Computed values

compound, system, method, remark, "core-level Cu 2p3/2 binding energy (from the Fermi level, calibrated to one measured line) [eV]", core-level Cu 2p3/2 binding-energy shift (relative to the substrate's own line) [eV]
pristine copper (111) substrate, "surface Cu atom (bonded to 9 Cu, and to C of the adsorbate; 0.1 Å above the adsorbate-free surface's top heavy atom; one of 6 alike) beside the adsorbed product of the step AlMe2* → AlMe* + Me* (earlier: AlMe3 monomer dissociates at its bond to Me), coverage 1.14 per nm²", PBEsol ΔSCF on r2SCAN+rVV10 geometries, "its lab check passed, but had no case like this; the product may have lower forms", 932.63, -0.19